{"compound": "FrIrCl6", "space_group": "R-3m", "system": "193Ir Mössbauer spectrum", "method": "r2SCAN+rVV10", "nuclear quadrupole splitting of Ir [mm/s]": 1.36, "electric field gradient Vzz at Ir [×10²¹ V/m²]": 8.82, "asymmetry parameter of the electric field gradient at Ir": 0.00}